crystal & symmetry & method & energy to lift an f electron into the empty bands, in the Hubbard-I limit [eV] \\
\hline
SmTmO3 & Pnma & DFT (PBEsol) & 7.3 \\
Eu3InO & Pm-3m & DFT (PBEsol) & 0.8 \\